Computed values

B5 Ga2 N6 P1 (R3m), (0001)-plane biaxial strain: +1%; DFT (PBEsol); N(E) within ~0.4 eV of E_F: 0.043 states/eV per atom; strain energy E_s: 2.278 meV/atom; ⟨σ_∥⟩ (tension positive): 4.876 GPa
W2MoCo2Ni7 (C2/m), -4.5% biaxial strain in the (010) plane, other dimensions held; r2SCAN meta-GGA; N(E) within ~0.4 eV of E_F: 0.885 states/eV per atom; strain energy E_s: 99.60 meV/atom; ⟨σ_∥⟩ (tension positive): -34.24 GPa
Al1 Fe1 Rh2 (P4/mmm), parallel spins; r2SCAN meta-GGA; N(E) within ~0.4 eV of E_F: 0.503 states/eV per atom; degree of spin polarisation around E_F: -48.33 %; largest single-site spin moment (m_max): 3.510 μ_B
GdSb2 (P4/nmm); PBEsol+U; N(E) within ~0.4 eV of E_F: 0.593 states/eV per atom; largest single-site spin moment (m_max): 6.925 μ_B
CrMoPt2Ni12 (Cmmm), +3% shear strain between [001] and [010]; r2SCAN meta-GGA (remark: doubtful: the run may have ended in a false, metastable or unconverged electronic or spin state); N(E) within ~0.4 eV of E_F: 1.286 states/eV per atom; degree of spin polarisation around E_F: -18.49 %; largest single-site spin moment (m_max): 2.694 μ_B
Al8 Fe4 Hf1 (I4/mmm), at 5 gigapascals; HISS; N(E) within ~0.4 eV of E_F: 0.283 states/eV per atom; degree of spin polarisation around E_F: -23.30 %; largest single-site spin moment (m_max): 2.591 μ_B
Al3 As2 B5 N6 (Pmm2); rev-vdW-DF2; N(E) within ~0.4 eV of E_F: 0.219 states/eV per atom
triclinic CuWO4 (P-1); MS-PBEl; N(E) within ~0.4 eV of E_F: 0.348 states/eV per atom
Sn (Cmcm), (001)-plane biaxial strain: -1.5%; DFT-LDA; N(E) within ~0.4 eV of E_F: 0.100 states/eV per atom
Hf1 Nb1 Sn2 Ta1 Zr1 (C2); mBEEF; N(E) within ~0.4 eV of E_F: 0.558 states/eV per atom
C12H12Cl4AuN2 (P-1); vdW-DF3-opt2; N(E) within ~0.4 eV of E_F: 0.131 states/eV per atom
Cd1 Ge1 P2 (Amm2); rev-vdW-DF2; N(E) within ~0.4 eV of E_F: 0.249 states/eV per atom
Hf1 Ni3 Pd1 Sb4 Zr2 (Pm); rSCAN; N(E) within ~0.4 eV of E_F: 0.448 states/eV per atom
Mg3CdSn2S6 (P4mm); vdW-DF2; N(E) within ~0.4 eV of E_F: 0.064 states/eV per atom
HT-TiPtGe; BLYP (remark: doubtful: the average over energy may be far from the value at the Fermi level itself, and can even change the other way); N(E) within ~0.4 eV of E_F: 0.485 states/eV per atom
Ag2 As4 Ca3 Sn2 (P-3m1), (0001)-plane biaxial strain: -0.5%; DFT-LDA; N(E) within ~0.4 eV of E_F: 0.152 states/eV per atom
Cd1 S3 Sn2 (I4/mmm), ordered, space group I4mm; HSE06 hybrid DFT; N(E) within ~0.4 eV of E_F: 0.035 states/eV per atom
Pt2 S3 Te1 (P-1), at 2 gigapascals; HSE06 hybrid DFT; N(E) within ~0.4 eV of E_F: 0.141 states/eV per atom
N1 O1 V4 (I41md); optB86b-vdW; N(E) within ~0.4 eV of E_F: 0.814 states/eV per atom
Au1 Cu2 In8 Pd1 (I4/mmm); DFT (PBEsol); N(E) within ~0.4 eV of E_F: 0.360 states/eV per atom
Gd3 Mg1 O1 (R-3m); DFT (PBEsol); N(E) within ~0.4 eV of E_F: 1.209 states/eV per atom; arithmetic mean of the Voigt and Reuss shear moduli: 42.49 GPa; Young's modulus (Voigt–Reuss–Hill average): 105.7 GPa; elastic stiffness constant C11: 126.0 GPa; elastic stiffness constant C12: 40.99 GPa; elastic stiffness constant C13: 40.04 GPa
Ge1 La3 S2 (C2/c); r2SCAN meta-GGA; N(E) within ~0.4 eV of E_F: 0.339 states/eV per atom
Al2 Ba3 Ga1 Ir3 Sr3 (Cm), uniaxially strained by +1.6% along [010]; DFT-LDA; N(E) within ~0.4 eV of E_F: 0.833 states/eV per atom
Zr4HfWN6 (C2/m); AM05; N(E) within ~0.4 eV of E_F: 0.325 states/eV per atom